DFT results

* amorphous Al2O3 with 7.2 OH per nm², tricarbonyl(cycloheptatriene)molybdenum adsorbed on a full inhibitor layer of acetic acid (bound by AcOH + OH* → C2H3O2* + H2O; 5.4 per nm²), 1.11 nm² cell: rev-vdW-DF2//r2SCAN+rVV10 (remark: not checked against measurements; one patch of a glass that a learned potential made; the reference layer relaxed to a lower form; the slab has a lower form) adsorption energy of the intact molecule, negative when bound -0.59 eV
* aqueous oxidation of the Si-H bond of Si(OSiH3)3-H (a cluster model of silicon's native oxide) by peracetic acid with HF, microsolvated by 3 additional waters, 1 M etchant with its components preassociated, oxidation via a stepwise route: LC-ωPBE-D3(BJ)/SMD//B3LYP-D4 (remark: this method missed its lab check) G_rel of the reactant complex (RC) at 25 °C, with the infinitely separated reactants set to zero 29.8 kJ mol⁻¹, G_rel of the intermediate (adduct, 25 °C, separated reactants as reference) 73.8 kJ mol⁻¹, Gibbs energy of the second transition state relative to the separated reactants (H-O forms, Si-H breaks, O-O breaks and 2 H transfers, 25 °C) 127.1 kJ/mol, product-complex free energy at 25 °C, referenced to the free reactants -434.0 kJ mol⁻¹